First-principles data

| crystal | symmetry | method | result |
|---|---|---|---|
| RhPtGa3 | Immm | r2SCAN meta-GGA | electron occupation of the 4p subshell per gallium atom 2.0; normalized first moment of the occupied Ga 4p projected density of states about E_F -4.16 eV |
| BaAg3Ga | Fmm2 | r2SCAN meta-GGA | electron occupation of the 4p subshell per gallium atom 2.9; normalized first moment of the occupied Ga 4p projected density of states about E_F -2.15 eV |
| Tl2CoBr2F2 | C2/m | r²SCAN+U+rVV10 | electron occupation of the 6s subshell per thallium atom 1.9; VBM-referenced center of mass of the occupied Tl 6s partial DOS -2.98 eV; electron occupation of the 6p subshell per thallium atom 0.6; VBM-referenced center of mass of the occupied Tl 6p partial DOS -3.01 eV; electron occupation of the 3d subshell per cobalt atom 7.2; VBM-referenced center of mass of the occupied Co 3d partial DOS -3.06 eV |
| CaBeOsO5 | C2/c | r2SCAN meta-GGA | electron occupation of the 5d subshell per osmium atom 5.1; normalized first moment of the occupied Os 5d projected density of states about E_F -5.54 eV; electron occupation of the 2p subshell per oxygen atom 5.0; normalized first moment of the occupied O 2p projected density of states about E_F -4.02 eV |
| TaRu3Al2 | P4/mmm | r2SCAN meta-GGA | electron occupation of the 5d subshell per tantalum atom 3.7; normalized first moment of the occupied Ta 5d projected density of states about E_F -3.49 eV; electron occupation of the 4d subshell per ruthenium atom 7.5; normalized first moment of the occupied Ru 4d projected density of states about E_F -2.52 eV; electron occupation of the 3p subshell per aluminum atom 2.1; normalized first moment of the occupied Al 3p projected density of states about E_F -3.68 eV |
| C12H12Ag2N8Zn | P-421c | r²SCAN+rVV10 | electron occupation of the 4d subshell per silver atom 9.7; VBM-referenced center of mass of the occupied Ag 4d partial DOS -2.98 eV; electron occupation of the 3d subshell per zinc atom 9.9; VBM-referenced center of mass of the occupied Zn 3d partial DOS -5.34 eV; electron occupation of the 2p subshell per carbon atom 2.7; VBM-referenced center of mass of the occupied C 2p partial DOS -5.23 eV |
| TiIrGe | Pnma | r2SCAN meta-GGA | electron occupation of the 3d subshell per titanium atom 2.9; normalized first moment of the occupied Ti 3d projected density of states about E_F -2.10 eV; electron occupation of the 5d subshell per iridium atom 8.1; normalized first moment of the occupied Ir 5d projected density of states about E_F -3.54 eV; electron occupation of the 4s subshell per germanium atom 1.4; normalized first moment of the occupied Ge 4s projected density of states about E_F -10.11 eV |
| La3NbO4S3 | Pna21 | r2SCAN meta-GGA | electron occupation of the 5d subshell per lanthanum atom 1.4; VBM-referenced center of mass of the occupied La 5d partial DOS -2.93 eV; electron occupation of the 4f subshell per lanthanum atom 0.2; VBM-referenced center of mass of the occupied La 4f partial DOS -1.86 eV; electron occupation of the 4d subshell per niobium atom 2.7; VBM-referenced center of mass of the occupied Nb 4d partial DOS -4.13 eV |
| C10H24N2NiO6 | C2 | r²SCAN+rVV10 | electron occupation of the 2p subshell per carbon atom 2.7; VBM-referenced center of mass of the occupied C 2p partial DOS -5.53 eV; electron occupation of the 2p subshell per oxygen atom 4.8; VBM-referenced center of mass of the occupied O 2p partial DOS -4.52 eV |
| La3Tl | Pm-3m | r2SCAN meta-GGA | electron occupation of the 6p subshell per thallium atom 2.1; normalized first moment of the occupied Tl 6p projected density of states about E_F -1.18 eV |
| Ni2Pt9Au | P4/mmm | r2SCAN meta-GGA | electron occupation of the 3d subshell per nickel atom 8.7; normalized first moment of the occupied Ni 3d projected density of states about E_F -2.03 eV; electron occupation of the 5d subshell per platinum atom 9.0; normalized first moment of the occupied Pt 5d projected density of states about E_F -3.42 eV; electron occupation of the 5d subshell per gold atom 9.6; normalized first moment of the occupied Au 5d projected density of states about E_F -4.50 eV |
| La3Mg2Sb3O14 | R-3m | r2SCAN meta-GGA | electron occupation of the 5p subshell per antimony atom 1.1; VBM-referenced center of mass of the occupied Sb 5p partial DOS -4.13 eV; electron occupation of the 2p subshell per oxygen atom 5.0; VBM-referenced center of mass of the occupied O 2p partial DOS -1.63 eV |
| Mn2CrTaO6 | R3 | r²SCAN+U | electron occupation of the 2p subshell per oxygen atom 5.1; VBM-referenced center of mass of the occupied O 2p partial DOS -3.64 eV |
| GdGaGe2O7 | P21/c | r2SCAN meta-GGA | electron occupation of the 5d subshell per gadolinium atom 1.1; VBM-referenced center of mass of the occupied Gd 5d partial DOS -2.60 eV; electron occupation of the 4f subshell per gadolinium atom 7.1; VBM-referenced center of mass of the occupied Gd 4f partial DOS -2.23 eV; electron occupation of the 4s subshell per gallium atom 0.5; VBM-referenced center of mass of the occupied Ga 4s partial DOS -5.93 eV |
| Ba3Lu2O5Se | P4/mmm | r2SCAN meta-GGA | electron occupation of the 5p subshell per barium atom 5.9; VBM-referenced center of mass of the occupied Ba 5p partial DOS -11.97 eV; electron occupation of the 5d subshell per lutetium atom 1.4; VBM-referenced center of mass of the occupied Lu 5d partial DOS -2.87 eV; electron occupation of the 4f subshell per lutetium atom 14; VBM-referenced center of mass of the occupied Lu 4f partial DOS -2.22 eV |
| CaAgAu | Imm2 | r2SCAN meta-GGA | electron occupation of the 4d subshell per silver atom 9.9; normalized first moment of the occupied Ag 4d projected density of states about E_F -4.99 eV; electron occupation of the 5d subshell per gold atom 9.8; normalized first moment of the occupied Au 5d projected density of states about E_F -4.54 eV |
| Cs2KGdAt6 | Fm-3m | r²SCAN+rVV10 | electron occupation of the 5p subshell per cesium atom 6.0; VBM-referenced center of mass of the occupied Cs 5p partial DOS -8.08 eV; electron occupation of the 3p subshell per potassium atom 6.0; VBM-referenced center of mass of the occupied K 3p partial DOS -12.98 eV; electron occupation of the 5d subshell per gadolinium atom 1.8; VBM-referenced center of mass of the occupied Gd 5d partial DOS -2.06 eV |
| Sc6Ge2PSe3 | C2/m | r2SCAN meta-GGA | electron occupation of the 3p subshell per phosphorus atom 4.1; normalized first moment of the occupied P 3p projected density of states about E_F -3.36 eV; electron occupation of the 4p subshell per selenium atom 4.8; normalized first moment of the occupied Se 4p projected density of states about E_F -4.51 eV |
| Ru3Ir | Pmmn | r2SCAN meta-GGA | electron occupation of the 4d subshell per ruthenium atom 7.1; normalized first moment of the occupied Ru 4d projected density of states about E_F -3.42 eV; electron occupation of the 5d subshell per iridium atom 7.8; normalized first moment of the occupied Ir 5d projected density of states about E_F -4.07 eV |
| Sr12Cu6In | Im-3 | r2SCAN meta-GGA | electron occupation of the 3d subshell per copper atom 9.9; normalized first moment of the occupied Cu 3d projected density of states about E_F -2.95 eV; electron occupation of the 5s subshell per indium atom 1.7; normalized first moment of the occupied In 5s projected density of states about E_F -4.78 eV; electron occupation of the 5p subshell per indium atom 3.6; normalized first moment of the occupied In 5p projected density of states about E_F -0.75 eV |
| Ag2SbSe2S | Cmc21 | r²SCAN+rVV10 | electron occupation of the 4d subshell per silver atom 9.7; normalized first moment of the occupied Ag 4d projected density of states about E_F -3.54 eV; electron occupation of the 5s subshell per antimony atom 1.8; normalized first moment of the occupied Sb 5s projected density of states about E_F -8.48 eV; electron occupation of the 5p subshell per antimony atom 2.5; electron occupation of the 4p subshell per selenium atom 4.6 |
| LiV3O6(TeO3)2 | P-1 | r2SCAN meta-GGA | electron occupation of the 2p subshell per oxygen atom 4.8; VBM-referenced center of mass of the occupied O 2p partial DOS -2.65 eV |
| KZn(O2)Cl3 | P21/c | r²SCAN+rVV10 | electron occupation of the 2p subshell per oxygen atom 3.7; VBM-referenced center of mass of the occupied O 2p partial DOS -4.74 eV |
| CoSnS | Pmn21 | r2SCAN meta-GGA | electron occupation of the 3d subshell per cobalt atom 7.9; normalized first moment of the occupied Co 3d projected density of states about E_F -1.74 eV; electron occupation of the 5s subshell per tin atom 1.5; normalized first moment of the occupied Sn 5s projected density of states about E_F -7.12 eV; electron occupation of the 5p subshell per tin atom 2.4; normalized first moment of the occupied Sn 5p projected density of states about E_F -3.57 eV |
| Co8O2(AsO6)(AsO4)2 | C2/m | r²SCAN+U | electron occupation of the 3d subshell per cobalt atom 7.2; VBM-referenced center of mass of the occupied Co 3d partial DOS -2.95 eV; electron occupation of the 4s subshell per arsenic atom 0.6; VBM-referenced center of mass of the occupied As 4s partial DOS -10.11 eV; electron occupation of the 4p subshell per arsenic atom 1.2; VBM-referenced center of mass of the occupied As 4p partial DOS -6.35 eV |
| La2CoPN | P21/m | r2SCAN meta-GGA | electron occupation of the 3p subshell per phosphorus atom 3.8; normalized first moment of the occupied P 3p projected density of states about E_F -3.16 eV; electron occupation of the 2p subshell per nitrogen atom 4.0; normalized first moment of the occupied N 2p projected density of states about E_F -3.46 eV |
| ZrMnCoP2 | I-4m2 | r2SCAN meta-GGA | electron occupation of the 4d subshell per zirconium atom 3.2; normalized first moment of the occupied Zr 4d projected density of states about E_F -3.31 eV; electron occupation of the 3d subshell per manganese atom 6.2; normalized first moment of the occupied Mn 3d projected density of states about E_F -2.10 eV; electron occupation of the 3d subshell per cobalt atom 8.0; normalized first moment of the occupied Co 3d projected density of states about E_F -2.59 eV |
| Sc5O6 | C2/m | r2SCAN meta-GGA | electron occupation of the 3d subshell per scandium atom 1.5; normalized first moment of the occupied Sc 3d projected density of states about E_F -4.72 eV; electron occupation of the 2p subshell per oxygen atom 5.0; normalized first moment of the occupied O 2p projected density of states about E_F -6.63 eV |
| Ba4Te2SeS | P2/m | r²SCAN+rVV10 | electron occupation of the 4p subshell per selenium atom 5.5; VBM-referenced center of mass of the occupied Se 4p partial DOS -1.34 eV; electron occupation of the 3p subshell per sulfur atom 5.5; VBM-referenced center of mass of the occupied S 3p partial DOS -1.41 eV |
| V2Ni9Zn | P4/mmm | r2SCAN meta-GGA | electron occupation of the 3d subshell per vanadium atom 3.9; normalized first moment of the occupied V 3d projected density of states about E_F -3.12 eV; electron occupation of the 3d subshell per nickel atom 8.9; normalized first moment of the occupied Ni 3d projected density of states about E_F -2.42 eV; electron occupation of the 3d subshell per zinc atom 10; normalized first moment of the occupied Zn 3d projected density of states about E_F -7.47 eV |
| RbAgVTe3 | P21/m | r²SCAN+rVV10 | electron occupation of the 5s subshell per tellurium atom 1.8; normalized first moment of the occupied Te 5s projected density of states about E_F -11.13 eV; electron occupation of the 5p subshell per tellurium atom 4.6; normalized first moment of the occupied Te 5p projected density of states about E_F -2.59 eV |
| AuSnTe4 | P2/m | r²SCAN+rVV10 | electron occupation of the 5d subshell per gold atom 9.6; normalized first moment of the occupied Au 5d projected density of states about E_F -4.89 eV; electron occupation of the 5s subshell per tin atom 1.6; normalized first moment of the occupied Sn 5s projected density of states about E_F -7.05 eV; electron occupation of the 5p subshell per tin atom 2.2; electron occupation of the 5s subshell per tellurium atom 1.9 |